Computed values

DFT (r2SCAN) run on tetragonal Ag7Cu(110) surface (space group P4/mmm), 10.1 Å thick finished: near-Fermi-level density of states (DOS, window half-width ≈ 0.2 eV) = 0.258 states/eV per atom
r²SCAN+D3(BJ)-ATM+SOC run on Pt4In (space group Imma), (001) surface, 13.9 Å film finished: near-Fermi-level density of states (DOS, window half-width ≈ 0.2 eV) = 0.753 states/eV per atom
DFT (r2SCAN) run on tetragonal HfPd2Si2 (space group I4/mmm) finished: near-Fermi-level density of states (DOS, window half-width ≈ 0.2 eV) = 0.452 states/eV per atom
hybrid DFT (HSE06) run on tetragonal LaPtPdAl2(100) surface (space group P4/nmm), 8.7 Å thick finished: near-Fermi-level density of states (DOS, window half-width ≈ 0.2 eV) = 0.545 states/eV per atom
HISS run on orthorhombic PdCu5Zn6(010) surface (space group Cmmm), 11.4 Å thick finished: near-Fermi-level density of states (DOS, window half-width ≈ 0.2 eV) = 0.302 states/eV per atom
hybrid DFT (HSE06) run on hexagonal Mg3PtAl3Ge2(10-10) surface (space group P-62m), 5.8 Å thick finished: near-Fermi-level density of states (DOS, window half-width ≈ 0.2 eV) = 0.204 states/eV per atom
DFT (PBEsol) run on Fe3Co (space group P4/nmm), (100) surface, 5.6 Å film finished: near-Fermi-level density of states (DOS, window half-width ≈ 0.2 eV) = 1.120 states/eV per atom, spin polarisation near the Fermi level = -51.21 %, maximum site-projected spin moment = 2.901 μ_B
r²SCAN+D3(BJ) run on monoclinic NiNb2S4Se2 (space group C2/m), two-dimensional crystal, layer count 1 finished: near-Fermi-level density of states (DOS, window half-width ≈ 0.2 eV) = 0.179 states/eV per atom
hybrid DFT (HSE06) run on V2Pd3 (space group I4/mmm), (110) surface, 5.7 Å film finished: near-Fermi-level density of states (DOS, window half-width ≈ 0.2 eV) = 0.685 states/eV per atom
mBEEF run on tetragonal V4Cr5(110) surface (space group I4/mmm), 12.2 Å thick finished: near-Fermi-level density of states (DOS, window half-width ≈ 0.2 eV) = 0.877 states/eV per atom
r²SCAN+SOC run on hR24-WB3 (space group R-3m), (10-10) surface, 4.5 Å film finished: near-Fermi-level density of states (DOS, window half-width ≈ 0.2 eV) = 0.339 states/eV per atom
hybrid DFT (HSE06) run on ε-Fe2N-type tungsten semicarbide(11-20) surface, 7.8 Å thick finished: near-Fermi-level density of states (DOS, window half-width ≈ 0.2 eV) = 0.460 states/eV per atom
WC run on tetragonal Ta5VMo4(110) surface (space group P4/mmm), 6.8 Å thick finished: near-Fermi-level density of states (DOS, window half-width ≈ 0.2 eV) = 1.136 states/eV per atom
DFT (r2SCAN) run on orthorhombic Ti3MoCo2Si3(010) surface (space group Amm2), 10.7 Å thick finished: near-Fermi-level density of states (DOS, window half-width ≈ 0.2 eV) = 0.725 states/eV per atom
WC run on HfMoAs (space group P-62m), (10-10) surface, 12.2 Å film finished: near-Fermi-level density of states (DOS, window half-width ≈ 0.2 eV) = 0.597 states/eV per atom
SG4 run on tetragonal YbAu2Si2(100) surface (space group I4/mmm), 8.5 Å thick (remark: doubtful) finished: near-Fermi-level density of states (DOS, window half-width ≈ 0.2 eV) = 0.331 states/eV per atom